Computed values

Formula & Space group & Method & Remark & ΔEf [eV per atom] \\
\hline
OsCaO₄ & I4₁/a & HSE06 hybrid DFT & doubtful: two programs disagree under PBEsol & -1.65 \\
In₅NSb₄ & I4̄ & SevenNet-0 (machine-learned potential) & - & 0.03 \\